Calculated properties

DFT-PBE run on FeIrMn2 (space group Fm-3m), neutral Ir-on-Fe antisite, 32-atom cell, from the pure elements (remark: doubtful) finished: formation enthalpy = -0.6 eV
SevenNet-0 (machine-learned potential) run on HfZrTiN3 (space group Imm2), neutral N vacancy (site 1 of 3), 30-atom cell, from the pure elements finished: formation enthalpy = 2.9 eV
SevenNet-0 (machine-learned potential) run on Hf3ZrNb2N6 (space group P3m1), neutral N vacancy (site 1 of 6), 36-atom cell, from the pure elements finished: formation enthalpy = 3.4 eV
PET-OMat-S (machine-learned potential) run on hexagonal rhodium lead germanide (Rh6PbGe) (space group No. 187), neutral missing rhodium atom (site 2 of 2), 24-atom cell, chemical potentials of the pure elements finished: formation enthalpy = 0.7 eV
DFT (r2SCAN) run on orthorhombic tantalum niobium nitride (TaNbN2) (space group No. 38), neutral missing nitrogen atom, (11-20) biaxial strain ε = +3%, 32-atom cell, relative to the pure elements finished: formation enthalpy = 3.2 eV
rev-vdW-DF2 run on trigonal Sn2Mo2SSe7 (space group No. 156), neutral missing selenium atom (site 2 of 7), 36-atom cell, chemical potentials of the pure elements finished: formation enthalpy = 2.6 eV
MACE-MPA-0 (machine-learned potential) run on monoclinic indium gallium aluminum nitride (InGaAl2N4) (space group No. 8), neutral interstitial gallium, 32-atom cell, chemical potentials of the pure elements finished: formation enthalpy = 5.7 eV
PET-MAD-S 1.6 (machine-learned potential) run on rhombohedral Ga2NP (space group No. 160), neutral hydrogen interstitial, 28-atom cell, chemical potentials of the pure elements finished: formation enthalpy = 0.2 eV